Calculations on a copper dopant on a cadmium site ($\mathrm{Cu_{Cd}}$) (next to 1 S and 3 Se) in Cd$_2$HgS$_2$Se in P3m1, no. 156 (1 in 8) with HSE06+D3(BJ) yield a theoretical max. energy gap near E$_F$ of 0.878 eV and a theoretical ε(lowest unoccupied) − ε(highest occupied) of 0.000 eV.

With PBEsol, we obtain for a neutral silicon-site vacancy ($\mathrm{V_{Si}}$) (6-fold site) in ordered Ge$_{1.5}$Si$_{1.5}$N$_4$ in Imm2, no. 44 (28-atom cell) (remark: doubtful: the cell, or its vacuum, may be too small for this result) a theoretical max. energy gap near E$_F$ of 1.776 eV and a theoretical ε(lowest unoccupied) − ε(highest occupied) of 1.776 eV.

With r²SCAN, we obtain for Ga substituting for Sn in SnSi4C5 in Cm (1 in 5) a theoretical max. energy gap near E$_F$ of 1.228 eV and a theoretical ε(lowest unoccupied) − ε(highest occupied) of 0.000 eV.

Calculations on S$_4$SnSr$_2$ in Ama2, no. 40 with HSE06@PBE yield a theoretical max. energy gap near E$_F$ of 3.585 eV and a theoretical ε(lowest unoccupied) − ε(highest occupied) of 3.585 eV.